{"compound": "the gas-phase reaction Al(CH3CH(CH3)O)(CH3)2 + Si(O)(OSiH3)3 → Al(CH3CH(CH2)O)(CH3)2 + Si(OH)(OSiH3)3", "system": "second reactant: a molecular model of a non-bridging oxygen, which is an Si-O radical; surface modeled: silica", "method": "ωB97M-V//ωB97X-D3(BJ)", "ratio of the Eckart tunneling-corrected to the uncorrected rate constant for the highest TS at 100 °C": 1, "ratio of the Eckart tunneling-corrected to the uncorrected rate constant for the highest TS at 200 °C": 1, "ratio of the Eckart tunneling-corrected to the uncorrected rate constant for the highest TS at 300 °C": 1, "ratio of the Eckart tunneling-corrected to the uncorrected rate constant for the highest TS at 400 °C": 1}